First-principles data

With r²SCAN+SOC, we obtain for the point defect Pb_Al (next to 4 Ag and 8 Al) in Ag6Al5 (Cm, No. 8) (1 in 15) a D(E) averaged from about 0.4 eV below to about 0.4 eV above E_F of 0.306 states/eV per atom. Calculations on the point defect Li_Pd (site 1 of 2) in Fe5Pd4Pt (P4/mmm, No. 123) (25% Li) with r2SCAN yield a D(E) averaged from about 0.4 eV below to about 0.4 eV above E_F of 0.657 states/eV per atom, a degree of spin polarisation around E_F of -59.26 %, a cell spin magnetic moment of 16.65 Bohr magnetons and a max. atomic spin moment m_s of 3.255 Bohr magnetons. Calculations on Sc substituting for Cr (12-fold site) in Cr23C6 (Fm-3m) (1 in 23) with HSE06 yield a D(E) averaged from about 0.4 eV below to about 0.4 eV above E_F of 0.514 states/eV per atom. Calculations on the point defect Pb_Ga in Ga2InZr2 (P4/mbm, No. 127) (1 in 12) with HSE06 yield a D(E) averaged from about 0.4 eV below to about 0.4 eV above E_F of 0.400 states/eV per atom. With HSE06, we obtain for AlBiS2 (P-1, No. 2) a D(E) averaged from about 0.4 eV below to about 0.4 eV above E_F of 0.099 states/eV per atom. Calculations on a neutral Ge vacancy (4-fold site) in Sr2Au4Ge3As (P-4m2) (30-atom cell) with r2SCAN yield a D(E) averaged from about 0.4 eV below to about 0.4 eV above E_F of 0.374 states/eV per atom. Calculations on V substituting for Nb in 2H-NbSe2 (P63/mmc) (1 in 8) with rVV10 (remark: doubtful) yield a D(E) averaged from about 0.4 eV below to about 0.4 eV above E_F of 0.553 states/eV per atom, a degree of spin polarisation around E_F of -11.14 % and a cell spin magnetic moment of 5.78 Bohr magnetons. With r²SCAN+rVV10, we obtain for a neutral Si vacancy (5-fold site) in MgLa2Rh4Si3 (P-4m2) (30-atom cell) a D(E) averaged from about 0.4 eV below to about 0.4 eV above E_F of 0.512 states/eV per atom.